Calculated properties

Calculations on PbMnBr2I2 (C2/m) with r2SCAN+D3(BJ) yield an atomic volume of 35 Å³ per atom. Calculations on Cd2Cu (P4/mmm) with MACE-MPA-0 (machine-learned potential) (remark: without LO-TO splitting) yield an ω_max(Γ) of 152 1/cm.